DFT results

ZrSnS₃Se (P3m1), lattice fixed to that of VSnS₃Se; r²SCAN+rVV10 (remark: doubtful: so small a gap may close between the k-points); calculated band gap: 0.06 eV
titanium dioxide-II, uniaxially strained by +1.6% along [001], zero transverse strain; GFN1-xTB (tight binding); calculated smallest direct gap: 2.006 eV [lab value: unstrained TiO2 (anatase, I41/amd): smallest direct gap 3.5 eV]